First-principles data

Calculations on PbTiF$_6$ in Fm$\bar{3}$m with HSEsol (remark: without LO-TO splitting) yield a highest optical phonon frequency at Γ of 652 1/cm. With r2SCAN, we obtain for LiKMoO$_4$ in I$\bar{4}$ (in the unit cell of LiAgMoO$_4$) (remark: without LO-TO splitting) a highest optical phonon frequency at Γ of 956 1/cm. With SevenNet-0 (machine-learned potential), we obtain for Y$_3$NiGa$_3$Si$_2$ in P$\bar{6}$2m (remark: without LO-TO splitting) a highest optical phonon frequency at Γ of 238 1/cm. With r2SCAN, we obtain for Ra$_2$ZnSeO$_6$ in Fm$\bar{3}$m (in the unit cell of Ra$_2$ZnTeO$_6$) (remark: without LO-TO splitting) a highest optical phonon frequency at Γ of 548 1/cm. Calculations on HfPbSe$_3$Te in P3m1 ((0001) in-plane biaxial strain of +2.4%, no out-of-plane cell relaxation) with rVV10 (remark: without LO-TO splitting) yield a highest optical phonon frequency at Γ of 172 1/cm. Calculations on Hf2ZrGa3Al6 in Fmmm (+1.6% biaxial strain in the (001) plane) with PET-MAD-S 1.6 (machine-learned potential) (remark: without LO-TO splitting) yield a highest optical phonon frequency at Γ of 312 1/cm. With PBEsol, we obtain for BeS in P4$_2$/mnm (+4.5% (001) biaxial strain) (remark: without LO-TO splitting) a highest optical phonon frequency at Γ of 595 1/cm. With MACE-MPA-0 (machine-learned potential), we obtain for ordered CeMnSi$_{0.25}$Ge$_{0.75}$ in I4mm (remark: without LO-TO splitting) a highest optical phonon frequency at Γ of 297 1/cm. With SevenNet-l3i5 (machine-learned potential), we obtain for Sc$_5$Co$_4$Ni in P4/mmm (+2.4% strain along [100], no Poisson relaxation) (remark: without LO-TO splitting) a highest optical phonon frequency at Γ of 282 1/cm. Calculations on Ca2Au3Si in R-3m (on the lattice of Ca2Pd3Si) with MACE-MPA-0 (machine-learned potential) (remark: without LO-TO splitting) yield a highest optical phonon frequency at Γ of 274 1/cm. Calculations on MgAu$_5$As in P4/mmm (in the unit cell of MgPt$_5$As) with HSE06 (remark: without LO-TO splitting) yield a highest optical phonon frequency at Γ of 301 1/cm. With HSE06, we obtain for V$_2$Pt$_3$Zn in P4/mmm (under uniaxial strain of +0.75% in the [001] direction) (remark: without LO-TO splitting) a highest optical phonon frequency at Γ of 311 1/cm. Calculations on Mg$_5$HgS$_2$Te$_4$ in P3m1 with PET-OMat-S (machine-learned potential) (remark: without LO-TO splitting) yield a highest optical phonon frequency at Γ of 355 1/cm. With r2SCAN, we obtain for Hg4Cd3Se2Te5 in R3m (on the lattice of Hg4Zn3Se2Te5) (remark: without LO-TO splitting) a highest optical phonon frequency at Γ of 201 1/cm. With SevenNet-l3i5 (machine-learned potential), we obtain for SrIrGa3 in I4mm (remark: without LO-TO splitting) a highest optical phonon frequency at Γ of 197 1/cm. With r2SCAN, we obtain for ordered AlAs$_{0.25}$Sb$_{0.75}$ in R3m (in the unit cell of Ga$_4$AsSb$_3$) (remark: without LO-TO splitting) a highest optical phonon frequency at Γ of 366 1/cm.